Calculated properties

When Na substituting for Zr in tetragonal Zn2Co2Ir2TiZr in P-4m2, tetragonal (substituted fraction x = 1/4) is calculated with r2SCAN+SOC (remark: doubtful: it includes the strain energy of another functional's geometry), the substitutional energy is 4.2 eV.

When Hg substituting for In in monoclinic InRbCs2I4 in P2/m, monoclinic (substituted fraction x = 1/4) is calculated with HSE06, the substitutional energy is 1.3 eV.

When Cd substituting for Zn (site 1 of 3) in tetragonal Zn11Ca in I4_1/amd, tetragonal (substituted fraction x = 1/22) is calculated with PET-OMat-S (machine-learned potential), the substitutional energy is 0.1 eV.

We ran r2SCAN+rVV10 on Ni substituting for Pd (site 1 of 7) in orthorhombic Pd13Mo3 in Amm2, orthorhombic (substituted fraction x = 1/26) and found that its substitutional energy is 0.4 eV.

When B substituting for N in tetragonal NiCaCN in P4/nmm, tetragonal (substituted fraction x = 1/8) is calculated with LDA (remark: doubtful: it includes the strain energy of another functional's geometry), the substitutional energy is 4.3 eV.

When Zn substituting for Al in tetragonal Al2GaIn2As5 in I-4m2, tetragonal (substituted fraction x = 1/6) is calculated with HSE06, the substitutional energy is 1.4 eV.

We ran PET-OMat-S (machine-learned potential) on Hf substituting for Ta in monoclinic Ta2Zr3C5 in C2/m, monoclinic (substituted fraction x = 1/6) and found that its substitutional energy is -0.6 eV.

When Zn substituting for Mo in hexagonal MoP (molybdenum phosphide) in P-6m2, hexagonal (substituted fraction x = 1/27) is calculated with PBEsol, the substitutional energy is 3.1 eV.